Computed values

compound & space group & functional & remark & highest Γ-point phonon frequency [cm^-1] \\
\hline
AgMo$_3$ & P4/mmm, #123 & GGA-PBEsol & without LO-TO splitting & 258 \\
Ba$_3$Fe$_2$O$_5$Se & P4/mmm, #123 & MACE-MPA-0 (machine-learned potential) & without LO-TO splitting & 626 \\